First-principles data

[DFT (r2SCAN)] Be2Pt2Mg in P4/mbm, (1 0 0) surface: specific surface energy = 1.63 J/m²
[r²SCAN+rVV10] Os3RuLa2 in R-3m, (0001) surface: specific surface energy = 1.52 J/m²
[r²SCAN+rVV10] tungsten sulfoselenide in R3m, (0001) surface: specific surface energy = 0.21 J/m²
[r²SCAN+rVV10] Bi2Hg in P-3m1, (01-11) surface: specific surface energy = 0.41 J/m²
[DFT (r2SCAN)] cesium metaphosphate in P-421c, (1 0 0) surface: specific surface energy = 0.32 J/m²
[DFT (r2SCAN)] Ni4SiB in Pm, (1 1 -3) surface, no spin: specific surface energy = 2.10 J/m²
[r²SCAN+rVV10] Bi2SrO6 in P-31m, (0001) surface: specific surface energy = 0.87 J/m²
[DFT (r2SCAN)] GaPd5As in P4/mmm, (2 0 1) surface: specific surface energy = 1.40 J/m²
[r²SCAN+D4] MoW6 in R-3m, (10-14) surface: specific surface energy = 4.03 J/m²
[DFT (r2SCAN)] In2MgI4 in P42/mbc, (1 0 1) surface: specific surface energy = 0.08 J/m²
[r²SCAN+rVV10] (SF3)(BF4) in Pnma, (102) surface: specific surface energy = 0.15 J/m²
[DFT (r2SCAN)] PbRa2 in Pnma, (1 1 2) surface: specific surface energy = 0.45 J/m²
[DFT (r2SCAN)] cotunnite-type zirconia in Pnma, (0 1 0) surface: specific surface energy = 1.41 J/m²; vs expt.: ZrO2 (amorphous): mean surface energy 0.5 J/m² (surface in air, drop solution calorimetry)
[DFT (PBEsol)] Ga5InZn2Li2As8 in Pmm2, (1 1 8) surface: specific surface energy = 0.62 J/m²
[DFT (r2SCAN)] magnesium germanium phosphide in P-4m2, (2 1 0) surface: specific surface energy = 0.72 J/m²
[DFT (r2SCAN)] Be3ZnTe4 in Pmn21, (1 2 0) surface: specific surface energy = 0.36 J/m²